formula, space group, expt., theory, remark, result
RuSrF₅, #15, -, r2SCAN, -, largest atomic moment 0.63 μB; magnetisation 0.10 T
KMoF4, Immm, -, PBE, -, net magnetic moment 0.00 μB/atom
Li4Ti5V6S24, R-3, -, r2SCAN, the magnetic order is undecided, net magnetic moment 0.15 μB/atom
MgO₂H₂, #31, "MgO2H2 (P-3m1): cohesive energy = 2005.9 kJ/mol, or 4.1579 eV per atom (298 K)", r²SCAN+rVV10, -, cohesive energy 4.28 eV/atom